Computed values

Si on C's site near the interface of SiO2 on 4H-SiC(11-20), 3.7 Å into the 4H-SiC from interface 2, at a site bonded to 4 Si by HISS (remark: one site in one model; shallow levels aren't counted; includes a wider rearrangement of the stack; its depth differs with its charge) → stable charge state at the VBM of 4H-SiC 4 e, stable charge q for a Fermi energy at the 4H-SiC conduction-band edge 0.00 e